DFT results

[DFT (PBEsol)] CaSO4 (space group F-43m, No. 216), -0.5% uniaxial strain along [001]: theoretical density = 1.495 g/cc, average nearest-neighbor distance = 1.595 Å, min. S–1NN distance = 1.477 Å, d_max from S to its first coordination shell = 1.477 Å, mean ε_trans = 0.235 % [measured: unstrained CaSO4 (anhydrite, Cmcm): density = 2.95 g/cm³ (given as specific gravity)]